LiTiPdIn in F-43m by PBEsol => lowest zone-center optical phonon frequency (negative if imaginary) 173.2 cm⁻¹, n_e − n_o 0.000
AgCu2SbTe4 in I-42m, +0.75% biaxial strain in the (110) plane by MACE-MPA-0 (machine-learned potential) => strain energy 0.658 meV/atom, mean biaxial stress (tension positive) 0.458 GPa
PbSc2RuO6 in R3, -1% biaxial strain in the (0001) plane by r2SCAN => volume per atom 13 Å³/atom
β-copper aluminum oxide by r2SCAN => lowest zone-center optical phonon frequency (negative if imaginary) 63.88 cm⁻¹
PbCdSnS3 in P3m1, -0.75% biaxial strain in the (0001) plane by HSE06 => volume per atom 24 Å³/atom
MgScTiCSn in Pmmm, +0.75% uniaxial strain along [010] by HSE06 => electronic DOS in a window of about ±0.2 eV centered on the Fermi energy 0.391 states/eV per atom, strain energy 0.529 meV/atom, axial stress under uniaxial loading (tensile positive) 1.363 GPa
RuMnTe4 in P2/m by N12 => net spin moment 0.5 μB per atom
In3B2As5 in R3m by LDA => volume per atom 22 Å³/atom
ScNaSSe in R3m by PBEsol => calculated smallest direct gap 2.050 eV
V2Cu in P2_1/m by PET-MAD-S 1.6 (machine-learned potential) => lowest zone-center optical phonon frequency (negative if imaginary) 84.10 cm⁻¹
ordered Mg0.25Zn0.75O in I-42m by PBEsol => volume per atom 12 Å³/atom
InGeGaTe3 in I4mm by SCAN+rVV10 => volume per atom 27 Å³/atom
Zr2GaN in R3m by PBEsol => incompressibility 154 GPa
GaAl2N3 in Imm2, at 20 GPa by PBEsol (remark: without LO-TO splitting) => maximum zone-center phonon frequency (no LO-TO splitting) 803 cm⁻¹
MgCoB in P4/nmm by AM05 (remark: doubtful: it includes the strain energy of another functional's geometry) => formation enthalpy -0.3 eV/atom
Ag3In2GaO6 in C2/m by DD-r2SCANH+SOC => calculated smallest direct gap 2.316 eV
PtNi2Si2 in P4/mbm by r2SCAN => intrinsic resistivity at 300 K 26 μΩ-cm
Nb3Ru4Cu in I4/mmm by optB88-vdW => formation enthalpy -0.2 eV/atom
zirconium monotelluride in P-6m2, +2.4% biaxial strain in the (10-10) plane by r2SCAN (remark: without LO-TO splitting) => maximum zone-center phonon frequency (no LO-TO splitting) 194 cm⁻¹
KGaSnS4 in I-4, +1.5% biaxial strain in the (001) plane, other dimensions held by LDA => strain energy 2.107 meV/atom, mean biaxial stress (tension positive) 0.843 GPa
ordered In0.8Ga0.2P in I-4 by PBEsol (remark: doubtful) => ε_s 14
Sr2ScAgO4 in P4/mmm by HSE06+BSE => E_b (lowest direct exciton) 0.707 eV
alumina in C2/m, on the lattice of Ga2O3 by HSE06 => calculated bandgap 5.5 eV; vs measured: unstrained Al2O3 (θ, C2/m): band gap 7.4 eV
cubic boron arsenide in F-43m, +1.5% uniaxial strain along [001] by HSE06 => calculated density 5.193 g/cm^3, mean nearest-neighbour distance 2.073 Å, min. As–1NN distance 2.073 Å, maximum distance from As to its first-shell neighbors 2.073 Å, mean ε_trans -0.275 %; vs measured: unstrained BAs (zincblende, F-43m): density 5.22 g/cm³ (300 K)